Simulation summary

AlMnNb (P6_3/mmc), in the NbMnGa lattice / DFT-HSE06 / electronic DOS in a window of about ±0.2 eV centered on the Fermi energy 0.434 states/eV per atom / degree of spin polarisation around E_F 8.49 % / largest atomic spin magnetic moment 3.678 μ_B
Zr2WSi2 (P4/mbm), +2.4% biaxial strain in the (001) plane, other dimensions held / DFT-PBEsol / electronic DOS in a window of about ±0.2 eV centered on the Fermi energy 0.344 states/eV per atom / strain energy 25.56 meV atom⁻¹ / average of the two in-plane principal stresses (tension taken as positive) 9.967 GPa
MnTiTe4 (C2/m), 6 GPa / optB88-vdW / electronic DOS in a window of about ±0.2 eV centered on the Fermi energy 0.513 states/eV per atom / degree of spin polarisation around E_F 27.33 % / largest atomic spin magnetic moment 3.060 μ_B
Ni5S (P-1), on the lattice of Pd5S / DFT-r2SCAN (remark: doubtful: the cells may differ in a second way, such as a distortion that only some of them made, so their differences needn't come from the stated change) / electronic DOS in a window of about ±0.2 eV centered on the Fermi energy 0.889 states/eV per atom / degree of spin polarisation around E_F -75.64 % / largest atomic spin magnetic moment 0.988 μ_B
AlIrLu (P-62m), (0001) plane strained biaxially by -2.4% / DFT (LDA) / electronic DOS in a window of about ±0.2 eV centered on the Fermi energy 0.757 states/eV per atom
Zr2TeSe (P-6m2) / HSE03 / electronic DOS in a window of about ±0.2 eV centered on the Fermi energy 0.299 states/eV per atom / Fermi-surface average of v_F 4.038 10⁵ m/s
IrV5 (Cmmm), (100) plane strained biaxially by -1.5% / DFT-r2SCAN / electronic DOS in a window of about ±0.2 eV centered on the Fermi energy 0.681 states/eV per atom / average of the two in-plane principal stresses (tension taken as positive) -5.805 GPa
TiHfSiGe (P2_1/m), (001) plane strained biaxially by +2.4% / TPSS / electronic DOS in a window of about ±0.2 eV centered on the Fermi energy 0.388 states/eV per atom
CaPdP (P63/mmc), +1% biaxial strain in the (10-10) plane / DFT (LDA) / electronic DOS in a window of about ±0.2 eV centered on the Fermi energy 0.611 states/eV per atom
Ge2Si5C (P3m1), at 12 GPa / M11-L / electronic DOS in a window of about ±0.2 eV centered on the Fermi energy 0.086 states/eV per atom
PtCo3B2 (Fmm2), on the lattice of NiCo3B2 / DFT-r2SCAN / electronic DOS in a window of about ±0.2 eV centered on the Fermi energy 0.614 states/eV per atom / degree of spin polarisation around E_F -43.49 % / largest atomic spin magnetic moment 1.292 μ_B
Ge3Te4 (R-3m), 4 GPa / r2SCAN+rVV10 / electronic DOS in a window of about ±0.2 eV centered on the Fermi energy 0.467 states/eV per atom